Calculations on Ir2IBr5 (P1) with rev-vdW-DF2 yield a ΔH_mix relative to IrI3 (C2/m) and IrBr3 (C2/m) of 6.967 meV atom⁻¹.